compound	space group	system	functional	remark	result
sodium titanium oxide (Na$_4$TiO$_4$)	P-1	CB electrons	HSE06+SOC	-	Seebeck coefficient α for a doping density of 1e+18/cm³ at 900 K -571 μV/K; Seebeck coefficient α for a doping density of 1e+19/cm³ at 900 K -374 μV/K; Seebeck coefficient α for a doping density of 1e+20/cm³ at 900 K -187 μV/K
ordered Mg$_{0.5}$Zn$_{0.5}$Te	R3m	free holes	HSE06+SOC	-	Seebeck coefficient α for a doping density of 1e+18/cm³ at 900 K 645 μV/K; Seebeck coefficient α for a doping density of 1e+19/cm³ at 900 K 447 μV/K; Seebeck coefficient α for a doping density of 1e+20/cm³ at 900 K 256 μV/K; Seebeck coefficient α for a doping density of 1e+21/cm³ at 900 K 99 μV/K
K3ErV2O8	P-3m1	holes	HSE06	-	Seebeck coefficient α for a doping density of 1e+18/cm³ at 900 K 853 μV/K; Seebeck coefficient α for a doping density of 1e+19/cm³ at 900 K 655 μV/K; Seebeck coefficient α for a doping density of 1e+20/cm³ at 900 K 456 μV/K; Seebeck coefficient α for a doping density of 1e+21/cm³ at 900 K 258 μV/K
sodium beryllium arsenide (NaBeAs)	P6$_3$/mmc	CB electrons	HSE06+SOC	-	Seebeck coefficient α for a doping density of 1e+18/cm³ at 900 K -744 μV/K; Seebeck coefficient α for a doping density of 1e+19/cm³ at 900 K -546 μV/K; Seebeck coefficient α for a doping density of 1e+20/cm³ at 900 K -350 μV/K; Seebeck coefficient α for a doping density of 1e+21/cm³ at 900 K -167 μV/K
alpha-B$_2$O$_3$	-	CB electrons	HSE06+SOC	-	Seebeck coefficient α for a doping density of 1e+18/cm³ at 900 K -783 μV/K; Seebeck coefficient α for a doping density of 1e+19/cm³ at 900 K -584 μV/K; Seebeck coefficient α for a doping density of 1e+20/cm³ at 900 K -387 μV/K; Seebeck coefficient α for a doping density of 1e+21/cm³ at 900 K -196 μV/K
ReP3	Pnma	holes	HSE06+SOC	-	Seebeck coefficient α for a doping density of 1e+18/cm³ at 900 K -17 μV/K; Seebeck coefficient α for a doping density of 1e+19/cm³ at 900 K 143 μV/K; Seebeck coefficient α for a doping density of 1e+20/cm³ at 900 K 226 μV/K; Seebeck coefficient α for a doping density of 1e+21/cm³ at 900 K 108 μV/K
N$_{12}$OP$_6$Zn$_4$	I-43m	CB electrons	HSE06+SOC	-	Seebeck coefficient α for a doping density of 1e+18/cm³ at 900 K -700 μV/K; Seebeck coefficient α for a doping density of 1e+19/cm³ at 900 K -502 μV/K; Seebeck coefficient α for a doping density of 1e+20/cm³ at 900 K -304 μV/K; Seebeck coefficient α for a doping density of 1e+21/cm³ at 900 K -108 μV/K
GeO$_6$Ta$_2$	Cc	CB electrons	r2SCAN+SOC	-	Seebeck coefficient α for a doping density of 1e+18/cm³ at 900 K -790 μV/K; Seebeck coefficient α for a doping density of 1e+19/cm³ at 900 K -591 μV/K; Seebeck coefficient α for a doping density of 1e+20/cm³ at 900 K -393 μV/K; Seebeck coefficient α for a doping density of 1e+21/cm³ at 900 K -194 μV/K
zinc tin oxide (ZnSn$_2$O$_5$)	Cmcm	CB electrons	r2SCAN+SOC	-	Seebeck coefficient α for a doping density of 1e+18/cm³ at 900 K -460 μV/K; Seebeck coefficient α for a doping density of 1e+19/cm³ at 900 K -266 μV/K; Seebeck coefficient α for a doping density of 1e+20/cm³ at 900 K -104 μV/K
ThCr2Si2-type BaP$_2$Zn$_2$	-	CB electrons	r2SCAN+SOC	The undoped crystal's own electrons and holes change the coefficient by 10 μV/K or more up to 10¹⁸ per cm³ at 300 K, up to 10¹⁹ at 600 K and up to 10¹⁹ at 900 K, and the second set's often at heavier doping and lower temperature too. Those values hang on the gap, and on giving electrons and holes the same relaxation time. r2SCAN usually makes a gap too narrow. HSE06 gives these bands a gap of 0.53 eV	Seebeck coefficient α for a doping density of 1e+18/cm³ at 900 K -56 μV/K; Seebeck coefficient α for a doping density of 1e+19/cm³ at 900 K -97 μV/K; Seebeck coefficient α for a doping density of 1e+20/cm³ at 900 K -131 μV/K
barium strontium gold antimonide (BaSrAuSb)	F-43m	free holes	HSE06+SOC	-	Seebeck coefficient α for a doping density of 1e+18/cm³ at 900 K 236 μV/K; Seebeck coefficient α for a doping density of 1e+19/cm³ at 900 K 471 μV/K; Seebeck coefficient α for a doping density of 1e+20/cm³ at 900 K 291 μV/K; Seebeck coefficient α for a doping density of 1e+21/cm³ at 900 K 122 μV/K
barium palladium silicide (BaPdSi)	P2$_1$3	CB electrons	HSE06+SOC	-	Seebeck coefficient α for a doping density of 1e+18/cm³ at 900 K 22 μV/K; Seebeck coefficient α for a doping density of 1e+19/cm³ at 900 K 22 μV/K; Seebeck coefficient α for a doping density of 1e+20/cm³ at 900 K 22 μV/K; Seebeck coefficient α for a doping density of 1e+21/cm³ at 900 K 15 μV/K
AgInF4	P21/c	electrons	HSE06+SOC	-	Seebeck coefficient α for a doping density of 1e+18/cm³ at 900 K -541 μV/K; Seebeck coefficient α for a doping density of 1e+19/cm³ at 900 K -344 μV/K; Seebeck coefficient α for a doping density of 1e+20/cm³ at 900 K -160 μV/K
PdAu2F6	P-1	electrons	r2SCAN+SOC	The undoped crystal's own electrons and holes change the coefficient by 10 μV/K or more up to 10¹⁹ per cm³ at 600 K and up to 10²⁰ at 900 K, and the second set's often at heavier doping and lower temperature too. Those values hang on the gap, and on giving electrons and holes the same relaxation time. r2SCAN usually makes a gap too narrow. HSE06 gives these bands a gap of 1.90 eV	Seebeck coefficient α for a doping density of 1e+18/cm³ at 900 K -321 μV/K; Seebeck coefficient α for a doping density of 1e+19/cm³ at 900 K -325 μV/K; Seebeck coefficient α for a doping density of 1e+20/cm³ at 900 K -328 μV/K; Seebeck coefficient α for a doping density of 1e+21/cm³ at 900 K -179 μV/K
AlBBaF$_2$O$_3$	P6$_3$/m	CB electrons	r2SCAN+SOC	-	Seebeck coefficient α for a doping density of 1e+18/cm³ at 900 K -564 μV/K; Seebeck coefficient α for a doping density of 1e+19/cm³ at 900 K -369 μV/K; Seebeck coefficient α for a doping density of 1e+20/cm³ at 900 K -199 μV/K; Seebeck coefficient α for a doping density of 1e+21/cm³ at 900 K -115 μV/K
1T-PtS$_2$	P-3m1	CB electrons	HSE06+SOC	-	Seebeck coefficient α for a doping density of 1e+18/cm³ at 900 K -756 μV/K; Seebeck coefficient α for a doping density of 1e+19/cm³ at 900 K -568 μV/K; Seebeck coefficient α for a doping density of 1e+20/cm³ at 900 K -373 μV/K; Seebeck coefficient α for a doping density of 1e+21/cm³ at 900 K -194 μV/K